| compound | symmetry | case | method | remark | result |
|---|---|---|---|---|---|
| Sn<sub>5</sub>Se<sub>5</sub>S | C2/m | (100) facet, t<sub>film</sub> = 12.2 Å | r2SCAN+SOC | doubtful: it includes the strain energy of another functional's geometry | γ<sub>surf</sub> 0.4 J/m^2 |
| AgK<sub>2</sub>Fr<sub>3</sub>Sb<sub>2</sub> | R-3m | phosphorus replacing antimony, 1 out of 8 | DFT (r2SCAN) | - | cell parameter a 6.320 Å; lattice parameter c 29.49 Å; mean nearest-neighbor distance d<sub>NN</sub> of the dopant site 2.427 Å; per-atom volume change ΔV/V<sub>0</sub> -1.893 % |
| L12-ordered Pt<sub>3</sub>Cr | - | iridium replacing platinum, 1 out of 24 | EV93 | doubtful | density of states N(E) averaged over approximately E<sub>F</sub> ± 0.4 eV 1.103 states/eV per atom; spin polarization near the Fermi level 55.43 %; net μ<sub>spin</sub> per cell 21.03 μ_B; largest local spin magnetic moment μ<sub>spin</sub> 2.861 μ_B |
| ScPt2Zn3 | P6/mmm | neutral Zn vacancy, 36-atom cell | DFT (LDA) | - | density of states N(E) averaged over approximately E<sub>F</sub> ± 0.4 eV 0.467 states/eV per atom |
| Rh<sub>2</sub>MgSi | Fm-3m | neutral silicon antisite on the magnesium site, 32-atom supercell | AM05 | - | density of states N(E) averaged over approximately E<sub>F</sub> ± 0.4 eV 0.503 states/eV per atom |
| Cu<sub>2</sub>Au<sub>7</sub> | P-62m | - | EAM (force field) | without LO-TO splitting | highest Γ-point phonon frequency 200 cm⁻¹ |
| CuAg<sub>9</sub> | Pmmm | - | DFT (LDA) | - | density of states N(E) averaged over approximately E<sub>F</sub> ± 0.4 eV 0.263 states/eV per atom |
| In<sub>7</sub>Pt<sub>2</sub>Ca | Fmmm | lead replacing indium (12-fold site), 1 out of 21 | vdW-DF2 | - | density of states N(E) averaged over approximately E<sub>F</sub> ± 0.4 eV 0.372 states/eV per atom |